DFT results

V2MoPd [P4/nmm] by MACE-MPA-0 (machine-learned potential) -> formation energy -0.18 eV per atom
OsAs4 [C222_1] by DFT (r2SCAN) -> density 8.543 g/cm³, mean distance to the nearest neighbour 2.430 Å, lattice constant a 5.516 Å, lattice constant b 11.36 Å, lattice constant c 6.081 Å, mean distance from the As site to its 4 nearest neighbours 2.492 Å